A Hf atom (bonded to 4 O, and to 3 O of the surface) of intact adsorbed Hf(OMe)4 on amorphous Al2O3 with 7.2 OH per nm² (coverage 0.90 per nm²) was studied in HSE06 ΔSCF on r²SCAN+rVV10 geometries (remark: not checked against measurements; one small patch, and a learned potential made the glass; the surface is metastable, as it has a lower form; partly dissociated, with a bond stretched by over 18%; a bond of the surface opens; less sure for a transition metal in a compound), where its core-level Hf 4f7/2 binding-energy shift (relative to Hf bonded to 4 O in gaseous Hf(OMe)4) equals 0.21 eV.
Within PBEsol ΔSCF on r²SCAN+rVV10 geometries, a Hf atom (bonded to 4 I, and to 3 Ru of the surface) of intact adsorbed HfI4 on bare Ru(0001) (coverage 0.99 per nm²) (remark: not checked against measurements; partly dissociated, with a bond stretched by over 18%; less sure for a transition metal in a compound) is found to have a Hf 4f7/2 binding energy shift relative to Hf bonded to 4 I in gas-phase HfI$_4$, with the work function of the adsorbate-free surface added of -2.78 eV.
A surface Hf atom (bonded to 4 O and 2 H; 0.9 Å below the adsorbate-free surface's top heavy atom) beside reacted SiH4 (split into SiH3 (on Hf and O) and H (on Hf)) on HfO$_2$(001) (monoclinic, clean surface) (surface coverage 0.95 nm⁻²) was studied in HSE06 ΔSCF on r²SCAN+rVV10 geometries (remark: its lab check passed, but had no case like this; the surface is metastable, as it has a lower form; other products may be lower; less sure for a transition metal in a compound), where its ΔBE(Hf 4f7/2) vs. the substrate peak equals -0.12 eV.
Within PBEsol ΔSCF on r²SCAN+rVV10 geometries, a Hf atom (in C6H18HfN3; bonded to 3 N, and to 3 O of the surface) of the adsorbed product of the step Hf(NMe2)4 → Hf(NMe2)3* + NMe2* on ZrO$_2$($\bar{1}$11) (monoclinic, clean surface) (surface coverage 0.75 nm⁻²) (remark: not checked against measurements; the product may have lower forms; less sure for a transition metal in a compound) is found to have a Hf 4f7/2 core-level shift referenced to Hf bound to 4 N in gaseous TDMAH of 0.70 eV.